When selenium substituting for chlorine (Se<sub>Cl</sub>) (site 2 of 2) in Na<sub>2</sub>CaPbCl<sub>6</sub> (R3, no. 146) (1 in every 18 substituted) is calculated with DFT-HSE06, the theoretical largest E<sub>g</sub> near the Fermi energy is 2.869 eV, the theoretical gap between the highest occupied and lowest unoccupied levels is 1.688 eV, the total spin moment per cell is 1 Bohr magnetons and the maximum site-projected spin moment is 0.736 Bohr magnetons.
When the neutral sulfur vacancy (V<sub>S</sub>) (site 3 of 3) in Hf<sub>2</sub>S<sub>3</sub>Se (P3m1, no. 156) (supercell of 24 atoms) is calculated with HSE12 (remark: doubtful), the theoretical largest E<sub>g</sub> near the Fermi energy is 0.652 eV, the total spin moment per cell is 0.500 Bohr magnetons and the maximum site-projected spin moment is 0.041 Bohr magnetons.